{"compound": "the reaction Ru(PhEt)(chd)* → Ru(cyclo[C(CHCH3)CHCHCHCHCH])(chd)* + H* on Ru(0001) precovered with 3.8 NH per nm²", "system": "1.59 nm² cell, PhEt: ethylbenzene, chd: 1,3-cyclohexadiene", "method": "rev-vdW-DF2", "length of the breaking C-H bond in the transition state [Å]": 1.47, "absolute value of the transition-state imaginary frequency, frozen slab [cm⁻¹]": 883, "net adsorbate charge at the transition state from Bader analysis [e]": -0.29, "change in forward activation energy on including zero-point energy [eV]": -0.14}